- θ-Al₂O₃ (C2/m): AM05 theoretical largest eigenvalue gap in the neighborhood of the Fermi level 4.742 eV, theoretical energy of the lowest unoccupied state relative to the highest occupied state 4.742 eV [lab value: band gap = 7.4 eV (θ)]
- NiPtF₆ (R-3): SCAN theoretical largest eigenvalue gap in the neighborhood of the Fermi level 2.300 eV, theoretical energy of the lowest unoccupied state relative to the highest occupied state 2.300 eV
- Cs₃MnO₃ (P1), Ba dopant on a Cs site (Ba_Cs) (5-fold site), 1/12 substitution: GW (G0W0 from r2SCAN) theoretical largest eigenvalue gap in the neighborhood of the Fermi level 1.097 eV, theoretical energy of the lowest unoccupied state relative to the highest occupied state 1.029 eV
- NbGaF₆ (P312), neutral F vacancy defect (Vac_F), 24-atom host supercell: GGA-PBEsol theoretical largest eigenvalue gap in the neighborhood of the Fermi level 2.984 eV, theoretical energy of the lowest unoccupied state relative to the highest occupied state 0.207 eV